Crystal, Space group, Case, Functional, Remark, Result
HgLi2SiO4, "I-42m, tetragonal", -, r2SCAN, -, heat of formation -2.13 eV atom⁻¹
ordered GeTe0.5S0.5, "R-3m, rhombohedral", -, r2SCAN, -, G 46 GPa; Young's modulus of elasticity 110 GPa
In2Bi4S9, "P-3c1, trigonal", -, perturbation theory (r2SCAN), -, AMSET input high-frequency relative permittivity 10.5
Ba2CrNbO6, P63/mmc, -, r2SCAN, -, mean atomic volume 13.4 Å³ per atom
magnesium polonide, "F-43m, cubic", -, "r2SCAN, without spin-orbit coupling, over all directions", -, effective mass of electrons 0.12 m_e
Y3WO7, Cmcm, -, r2SCAN+U+rVV10, the magnetic order is undecided, site magnetic moment (max.) 0.45 Bohr magnetons; magnetization 0.08 T; E(lowest non-FM order) − E(FM) 0.0 meV per magnetic atom
GaScO3, "P63cm, hexagonal", -, r2SCAN+rVV10, -, lowest Γ-point optical vibrational wavenumber 115 cm-1; frequency of the highest optical mode at the Γ point (LO–TO splitting included) 741 cm-1
FeMnO3, "Ibca, orthorhombic", "gap: own, wavelength: 614, thickness: 200", "r2SCAN+U with independent particles and r2SCAN+U's gap, at long wavelengths", -, zero-frequency IPA refractive index n(0) 2.51; long-wavelength birefringence in the independent-particle approximation 0.047
perovskite holmium orthochromite, -, temperature: 300, HSE06, -, "fractional four-phonon scattering rate Γ_4/Γ_tot of heat-carrying phonons at 300 K from the HSE06 Boltzmann transport equation (BTE) 8.6 %; Λ_50 at 300 K (phonon BTE, HSE06) 91.9 nm"
Sr2PdSi3, P6/mmm, -, r2SCAN, -, heat of formation -0.71 eV atom⁻¹
Al2Fe3Si4(011), "Cmcm, orthorhombic", spin-unpolarized, r2SCAN, -, surface energy γ 2.02 J m-2
Pd2TlTe3, "P-3m1, trigonal", -, r2SCAN, -, volumetric mass density 8.07 g/cm³; energy relative to competing phases -49 meV per atom; atomisation energy per atom 3.26 eV atom⁻¹; density of states at the Fermi energy 0.06 per eV per atom
VNbB4, "P6/mmm, hexagonal", -, anisotropic Eliashberg theory in r2SCAN, -, superconducting transition temperature from anisotropic Eliashberg theory with the r2SCAN functional 3.4 K
YBa2F7, "C2/c, monoclinic", -, r2SCAN0, without LO-TO splitting, ω_max(Γ) 424 cm-1
Al2MgSe2S2, "R-3m, rhombohedral", -, r2SCAN+rVV10, -, mean atomic volume 22.4 Å³ per atom
GaCdCuS3, "Cc, monoclinic", temperature: 300, "derived from AMSET without the carriers' screening of phonons (r2SCAN's bands fitted to HSE06's, with spin-orbit coupling), and from the phonons' Boltzmann equation (r2SCAN+rVV10)", -, "dimensionless figure of merit at 600 K, optimized over hole concentration, with the phonon thermal conductivity scaled from 300 K 0.264"